r2SCAN's harmonic phonons, and in part a learned potential's expansion of a structure that it relaxed and DFT didn't gives LiMgInTe$_3$ in Cc a zero-point shift of the gap, with r2SCAN's phonons of -111 meV, a shift of the gap at 300 K from the static crystal's, with r2SCAN's phonons of -307 meV and a change of the gap with temperature near 300 K, with r2SCAN's phonons of -0.853 meV/K.